Simulation summary

compound & symmetry & method & result \\
\hline
orthorhombic Cu$_{4}$ZrY & Pmmm, #47 & r²SCAN & Y 4d orbital occupancy per atom 2.4; centroid of the occupied Y 4d PDOS (E$_{F}$ = 0) -2.37 eV; Zr 4d orbital occupancy per atom 3.2; centroid of the occupied Zr 4d PDOS (E$_{F}$ = 0) -2.12 eV; Cu 3d orbital occupancy per atom 9.7; centroid of the occupied Cu 3d PDOS (E$_{F}$ = 0) -3.26 eV \\
monoclinic GaNi$_{4}$Ge$_{3}$ & Cm, #8 & r²SCAN & Ni 3d orbital occupancy per atom 8.9; centroid of the occupied Ni 3d PDOS (E$_{F}$ = 0) -2.31 eV; Ga 4s orbital occupancy per atom 1.3; centroid of the occupied Ga 4s PDOS (E$_{F}$ = 0) -7.03 eV; Ga 4p orbital occupancy per atom 2.3; centroid of the occupied Ga 4p PDOS (E$_{F}$ = 0) -4.26 eV \\
Ta3VS6 & P6322 & r²SCAN & Ta 5d orbital occupancy per atom 4.0; V 3d orbital occupancy per atom 3.8; centroid of the occupied V 3d PDOS (E$_{F}$ = 0) -2.49 eV; S 3p orbital occupancy per atom 4.5; centroid of the occupied S 3p PDOS (E$_{F}$ = 0) -4.67 eV \\
hexagonal AuK$_{5}$As$_{2}$ & P6$_{3}$/mmc, #194 & r2SCAN+rVV10 & As 4p orbital occupancy per atom 4.6; centroid of the occupied As 4p PDOS (E$_{VBM}$ = 0) -1.02 eV \\
orthorhombic NiHoGe$_{3}$ & Cmmm, #65 & r²SCAN & Ge 4p orbital occupancy per atom 2.8; centroid of the occupied Ge 4p PDOS (E$_{F}$ = 0) -3.83 eV \\
trigonal PuMgKBr$_{6}$ & P$\bar{3}$1c, #163 & r2SCAN+U & K 3p orbital occupancy per atom 6.0; centroid of the occupied K 3p PDOS (E$_{VBM}$ = 0) -12.76 eV; Pu 6d orbital occupancy per atom 1.8; Pu 5f orbital occupancy per atom 5.2; centroid of the occupied Pu 5f PDOS (E$_{VBM}$ = 0) -0.58 eV; Br 4p orbital occupancy per atom 5.5 \\
orthorhombic Al$_{3}$Ac$_{2}$Si & Pmm2, #25 & r²SCAN & Ac 6d orbital occupancy per atom 2.2; centroid of the occupied Ac 6d PDOS (E$_{F}$ = 0) -1.99 eV; Ac 5f orbital occupancy per atom 0.3; centroid of the occupied Ac 5f PDOS (E$_{F}$ = 0) -2.90 eV; Al 3p orbital occupancy per atom 2.2; centroid of the occupied Al 3p PDOS (E$_{F}$ = 0) -2.55 eV \\
Ba2NbN3 & Cmce & r²SCAN & Ba 5p orbital occupancy per atom 5.9; centroid of the occupied Ba 5p PDOS (E$_{VBM}$ = 0) -11.99 eV; Nb 4d orbital occupancy per atom 3.3; centroid of the occupied Nb 4d PDOS (E$_{VBM}$ = 0) -2.54 eV; N 2p orbital occupancy per atom 4.4; centroid of the occupied N 2p PDOS (E$_{VBM}$ = 0) -1.43 eV \\